| Compound | System | Theory | Remark | Adsorption energy (negative if bound) [eV] |
|---|---|---|---|---|
| PH3/a-SiO2 with 4.1 surface OH groups per nm² | not dissociated, surface concentration 0.69E14 cm-2 | RPBE-D3//r²SCAN+rVV10 | the same calculation in r2SCAN+rVV10 missed its lab check; one small patch, and a learned potential made the glass; the surface is metastable, as it has a lower form | -0.47 |
| AlCl3 adsorbed on Si(100)-(2×1), with one H on each dimer atom | coverage 0.85 per nm², intact | RPA@PBEsol//r²SCAN+rVV10 | not checked against measurements; counts from the monomer, though the vapour can be largely dimers | -0.61 |